Simulation summary

* gas-phase reaction CoCp(CO) + Si(OOH)(OSiH3)3 → CoH(OOSi(OSiH3)3)Cp(CO), second reactant: a molecular model of a hydroperoxide; surface modeled: silica: PW6B95-D3(BJ)//ωB97X-D3(BJ) (remark: not checked against measurements) reaction enthalpy at 298 K -4.4 kJ/mol
* amorphous indium gallium zinc oxide with an atomic ratio of In:Ga:Zn = 5:1:3, O atom (bonded to 2 In and 2 Zn; 3.38 Å from the defect) at an O vacancy (charge 0; the missing O was bonded to 4 In; nearest metals In at 1.8 Å, In at 1.9 Å, In at 1.9 Å, In at 3.6 Å and In at 3.7 Å): LAK on r²SCAN geometries (remark: such values missed their lab check; a learned potential made the glass; the sign means little, as η is near 1) quadrupole coupling C_Q of ¹⁷O -1.27 MHz
* near-interface oxygen vacancy in the HfO2/Ga-terminated GaAs(001) stack, 0.4 Å into the amorphous HfO2 from interface 2, the lower cation-terminated (001) face of GaAs against HfO2, at a site bonded to 2 Ga + 1 Hf: HSE06 (remark: one site in one model; one charge is only metastable; this method missed its lab check; includes rebonding) vertical level above valence band of GaAs (charge -1 to 0) 1.08 eV, relaxation energy after the vertical transition (charge -1 to 0) 0.70 eV, mass-weighted displacement ΔQ between the charge states (0/-1) 8.8 amu^½ Å
* oxygen interstitial near the heterointerface of an amorphous HfO2 film on amorphous InGaZnO4, 3.8 Å into a-HfO2 from interface 1, q = +2: 3 Hf neighbours, q = -2: 1 Ga + 2 Hf + 1 In neighbours: HISS (remark: one site in one model; the defect moves or rebonds away from this site; its depth differs with its charge; the same calculation in HSE06 missed its lab check) transition level above valence band of amorphous InGaZnO4 (0/-2) 2.56 eV
* SiHCl3(ads) → SiCl3(ads) + H(ads) on Si-terminated tetragonal WSi2(112), CH3-precovered at 4.8 nm⁻², 1.24 nm² surface supercell: RPBE//rev-vdW-DF2 (remark: the layer rearranges into a higher form than its reference, and a lower one may exist) energy of the transition state relative to the gas-phase reactant 2.59 eV
* reaction [Hf(OH)4(H2O)2] + C6H15NO3 ⇌ [Hf(C6H12NO3)(OH)(H2O)2] + 3 H2O in aqueous solution, ligand, in any protonation state: triethanolamine: ωB97M-V/C-PCM//B3LYP-D4 with no outer waters (remark: not checked against measurements, and ωB97M-V/SMD's mean absolute error on binding constants is 9.3 log units) log10 of the equilibrium constant at 25 °C 9.8
* regular Hf-O bond near the interface of HfO2-covered InAs(001) (In-terminated), 3.2 Å into the amorphous HfO2 from interface 1, the upper cation-terminated (001) face of InAs against HfO2, total charge 0, reaction: among the atoms of Hf-O + H2, a step that breaks In-O, In-O, O-Hf, O-Hf, Hf-O and H-H and forms In-O, In-H, O-Hf, O-H, O-Hf, Hf-O and Hf-O: RPBE (remark: one path at one site in one model; not checked against measurements) energy of the initial state relative to the neutral site alone and H2 in the gas 0.80 eV, energy of the final state relative to the neutral site alone and H2 in the gas 0.99 eV
* amorphous indium gallium zinc oxide with an atomic ratio of In:Ga:Zn = 2:3:1, O atom (bonded to 1 In, 1 Ga and 2 Zn; 3.13 Å from the defect) at interstitial H (charge -1; as H on metal; nearest metals Zn at 1.6 Å, Zn at 1.8 Å, In at 2.6 Å, Ga at 3.1 Å and Ga at 3.4 Å): LAK on r²SCAN geometries (remark: such values missed their lab check; a learned potential made the glass; usually not the lowest form at this charge; includes a lasting rearrangement of the glass) quadrupole coupling C_Q of ¹⁷O 1.84 MHz
* bare (110) surface of GaAs, band of the antisymmetric Mo-O stretch of O bonded to Ga and Mo (one mode per cell) at the reacting site after the step MoO2Cl2 → MoO2Cl* + Cl*, 1.4 nm² supercell: r²SCAN+rVV10 (remark: the product may have lower forms) harmonic wavenumber 844 cm-1
* Sc(acac)3 adsorbed on Al/Sc-terminated Al3Sc(111) precovered with 3.4 C2H5 per nm², 2.03 nm² cell, acac: acetylacetonate: rev-vdW-DF2 (remark: the layer rearranges into a higher form than its reference, and a lower one may exist) shortest bond from adsorbate Sc to surface Al 3.06 Å, shortest bond from adsorbate C to surface Sc 2.44 Å, shortest bond from adsorbate O to surface Al 1.87 Å, shortest bond from adsorbate C to surface Al 2.19 Å, shortest bond from adsorbate O to surface Sc 2.23 Å, longest C-C bond length within the adsorbate 1.53 Å
* hexagonal La2O3 (P-3m1), Zr_{La}–N_{O} pair, charge +1, spin 1/2, on the O site with 6 La at a mean 2.73 Å, about C1 symmetry, nucleus: La with 7 O at 2.35 to 2.79 Å, 4.85 Å from the atom with the most spin: DD-PBE0 on HSE06 geometries (remark: this charge is never the stable one; the isotropic part lacks core polarization) isotropic ¹³⁹La hyperfine coupling a 9.82 MHz, axial ¹³⁹La hyperfine coupling b (A∥ = a + 2b) 1.48 MHz
* Cd (P6_3/mmc), (10-10) face, slab t = 15.4 Å, (1×1) relaxed, layer spacing at cut d = 1.71 Å, Cd site 0.40 Å below top atom: r²SCAN (remark: may depend on the slab's thickness) outward displacement from the bulk site 0.46 Å, lateral displacement from the bulk site 0.00 Å, Bader charge 0.01 e, shortest Cd-Cd distance 2.96 Å